Calculated properties

Compound; Symmetry; Theory; States at the Fermi level per eV per atom of its element (Zr 4d); States at the Fermi level per eV per atom of its element (Ti 3d); States at the Fermi level per eV per atom of its element (Mn 3d)
ordered Zr0.2Ti0.8Mn; P4/mmm; DFT-r2SCAN; 0.77; 0.70; 0.77